First-principles data

Compound	Space group	Theory	Average electron effective mass [m0]
AgIn3P2Te2	P-4m2	HISS+SOC	0.09